Simulation summary

r2SCAN meta-GGA run on Hf3C2Sb (P63/mmc) finished: DOS within ~0.4 eV of EF = 0.327 states/eV per atom
r2SCAN+rVV10 run on Rh3NiAl4 (P4/mmm), substitutional Cu on the Rh site (14-fold site), on 1 of 12 sublattice sites finished: substitutional energy = 1.87 eV
r2SCAN meta-GGA run on Pt2Pd3Cu (P4/mmm), neutral vacant Pt site, 54-atom cell, μi = μi(pure element) finished: formation enthalpy = 1.32 eV
DFT (PBEsol) run on Ag5Cu3 (C2/m), substitutional Mn on the Cu site (12-fold site), on 1 of 9 sublattice sites finished: spin polarization ratio near the Fermi energy = -12.99 %, net spin magnetic moment per cell = 4.161 Bohr magnetons, largest on-site spin moment = 3.781 Bohr magnetons
r2SCAN+SOC run on MgZr3Pt2PdAl2 (Amm2), (110) surface, 6.9 Å film finished: DOS within ~0.2 eV of EF = 0.711 states/eV per atom
HSE03 run on CdHgZn3Se5 (Imm2), (100) facet, d_slab = 8.2 Å finished: VBM depth below vacuum = 5.86 eV
DFT (PBEsol) run on Rb2KCu3As2 (R-3m), neutral vacant Rb site, simulation box of 32 atoms finished: computed largest Eg near the Fermi energy = 1.043 eV, computed E_LUMO − E_HOMO = 0.000 eV
HSE06+D3 run on HfZr2S6 (P-31m), 2D sheet, 1 layer thick finished: cleavage energy = 0.24 J m⁻²
DFT (PBEsol) run on Pd2Au8Ag, film with its surfaces parallel to the (110) planes, ~8 Å thick, indexed on the ordered crystal's axes, outermost Au replaced by Hg (remark: doubtful) finished: DOS within ~0.2 eV of EF = 0.333 states/eV per atom
DFT (PBEsol) run on CsK2Cl3 (Immm), (010) facet, d_slab = 13.1 Å finished: VBM depth below vacuum = 6.03 eV
r2SCAN+D3(BJ) run on TaMo3Se6Te2 (P1) finished: DOS within ~0.4 eV of EF = 0.362 states/eV per atom
HSE06 hybrid DFT run on Sr2Pd3ZnAlGa3 (Cm) finished: formation energy per atom = -0.69 eV/atom